Computed values

## CdHgZn5Te7 (R3m, rhombohedral)
r²SCAN results
cell volume per atom: 30 Å³/atom

## Ta3Pd2Zn (P4mm, tetragonal)
GGA-PBEsol results
electronic density of states near the Fermi level (within about 0.2 eV): 0.749 states/eV per atom
polarization-averaged intraband plasma energy: 4.505 eV
bare in-plane plasma frequency ωp,ab: 5.117 eV
Drude plasma energy ħω_p along the c axis: 2.917 eV
directionally averaged resistivity–mean free path product: 10.07 10⁻¹⁶ Ω m²
basal-plane ρλ: 7.751 10⁻¹⁶ Ω m²

## TiNiIrSn (I-4m2, tetragonal), on the lattice of TiIrRhSn
GGA-PBEsol results
remark: doubtful: the average over energy may be far from the value at the Fermi level itself, and can even change the other way
electronic density of states near the Fermi level (within about 0.2 eV): 0.581 states/eV per atom
Fermi velocity averaged over the Fermi surface: 1.693 10⁵ m/s
spin polarization near the Fermi level: 1.53 %

## Ca4BiTe2Br (I4/mmm, tetragonal)
BEEF-vdW results
cell volume per atom: 34 Å³/atom

## MoRhPt (I4mm, tetragonal)
HSE results
electronic density of states near the Fermi level (within about 0.2 eV): 0.615 states/eV per atom
Fermi velocity averaged over the Fermi surface: 6.102 10⁵ m/s

## TaNbCSe2 (C2/m, monoclinic)
r²SCAN+D3(BJ) results
electronic density of states near the Fermi level (within about 0.2 eV): 0.179 states/eV per atom

## CsRbH2I4 (I422)
PET-MAD-S 1.6 (machine-learned potential) results
remark: without LO-TO splitting
ω_max(Γ): 857 cm-1

## PbSiGe2 (Pmm2, orthorhombic)
PET-OMat-S (machine-learned potential) results
remark: metallic, and in good metals electrons carry most of the heat; the lattice part leaves out scattering by electrons, so may be too high
lowest ω_opt(Γ) (< 0 if imaginary): 53.28 cm-1
orientation-averaged phonon thermal conductivity at 300 K: 15.89 W/m·K
average κL at 300 K (isotopically pure): 16.62 W/m·K